Crystal, Symmetry, Case, Functional, Remark, Activation energy of diffusion at a fixed vacancy concentration [eV]
Hf1 N1, Fm-3m, "vanadium diffusing by the vacancy mechanism, on the Hf sublattice, in a pair with one Hf vacancy", PBEsol on r2SCAN geometries, the same calculation in r2SCAN missed its lab check, 3.72
RuSi, Pm-3m, "Ge migration by the vacancy mechanism, on Si's site, paired with a vacancy of Si", r²SCAN, this method missed its lab check, 1.83
NbSi2, P6222, "Ag migration by the vacancy mechanism, on Nb's site, paired with a vacancy of Nb", PBEsol on r2SCAN geometries, the same calculation in r2SCAN missed its lab check; an upper bound, 4.68
Mo1 Si2, I4/mmm, "Ir diffusing by the vacancy mechanism, starting from an Ir_Si–V_Si pair, whose minimum-energy arrangement puts Ir on the Mo sublattice", r²SCAN, this method missed its lab check; may not be converged with the cell's size; an upper bound, -0.01